Simulation summary

Ir3Ga4Al in P-4n2
functional: Meep, on r²SCAN
wire-grid extinction ratio (ER) at λ = 365 nm: 47.2 dB
wire-grid polarizer transmittance at 365 nm: 61 %

CuGe3Si in P-3m1, #164, gap: HSE06, wavelength: 365, period: 100, width: 30, height: 150
functional: Meep, on r²SCAN
wire-grid extinction ratio (ER) at λ = 365 nm: 55.4 dB
wire-grid polarizer transmittance at 365 nm: 56 %

Nb8Mo6O7 in P4/mmm, #123
functional: Meep, on r²SCAN
wire-grid extinction ratio (ER) at λ = 365 nm: 33.5 dB
wire-grid polarizer transmittance at 365 nm: 65 %

Ti3O3N2 in Cmcm, #63, gap: HSE06, wavelength: 365, period: 100, width: 30, height: 150
functional: Meep, on r²SCAN with the gap of HSE06
wire-grid extinction ratio (ER) at λ = 365 nm: 6.0 dB
wire-grid polarizer transmittance at 365 nm: 87 %

LiCuO2 in P2_1/c, #14
functional: Meep, on r²SCAN+U with the gap of HSE06
wire-grid extinction ratio (ER) at λ = 365 nm: 36.9 dB
wire-grid polarizer transmittance at 365 nm: 60 %

ordered WGe0.5Si1.5 in P4mm, #99
functional: Meep, on r²SCAN
wire-grid extinction ratio (ER) at λ = 365 nm: 51.7 dB
wire-grid polarizer transmittance at 365 nm: 53 %

Cu2MgO4 in I4_1/a, #88, gap: own, wavelength: 365, period: 100, width: 30, height: 150
functional: Meep, on r²SCAN
wire-grid extinction ratio (ER) at λ = 365 nm: 20.2 dB
wire-grid polarizer transmittance at 365 nm: 64 %

Ti2Sn6Ge2O5 in P2_1, #4, gap: HSE06, wavelength: 365, period: 100, width: 30, height: 150
functional: Meep, on r²SCAN
wire-grid extinction ratio (ER) at λ = 365 nm: 36.5 dB
wire-grid polarizer transmittance at 365 nm: 63 %